Simulation summary

| Formula | Space group | Method | Shear modulus (Hill average) [GPa] | Young's modulus (Hill average) [GPa] | Elastic constant C11 [GPa] | Elastic constant C12 [GPa] | Elastic constant C13 [GPa] | Elastic constant C33 [GPa] |
|---|---|---|---|---|---|---|---|---|
| K₂AgAuTe₂ | No. 187 | MACE-MPA-0 (machine-learned potential) | 12.12 | 31.01 | 70.13 | 36.82 | 5.80 | 22.21 |